* HfTi$_{3}$O$_{8}$ (Immm), uniaxial strain ∥ [100]: -0.8%: HSE06 lattice parameter a 5.990 Å, b 6.560 Å, lattice constant c 6.615 Å, crystal density 5.751 g/cm³, average distance from each atom to its closest neighbor 1.948 Å, d$_{min}$(O–first shell) 1.923 Å